Simulation summary

[r²SCAN+SOC] hexagonal BaIr [P63/mmc], (11-20) surface, 5.3-Å-thick slab (remark: doubtful): electron work function = 1.65 eV